{"formula": "Na₂ZnGeSe₄", "sg": "I4̄, No. 82", "xc": "r2SCAN+rVV10", "CBM effective mass [m_0]": 0.29}